Calculated properties

r²SCAN gives the (20-1) surface of LiDyP4O12 (C2/c) (ending in O over O and P) a change in distance of the outermost O atoms from the slab midplane on relaxation of 0.13 Å.
r²SCAN gives the (101) facet of orthorhombic BaCuV₂O₇ (Pnma) (terminated by 2 O, with Cu, V, 2 O and 2 O beneath) a change in distance of the outermost O atoms from the slab midplane on relaxation of -0.07 Å.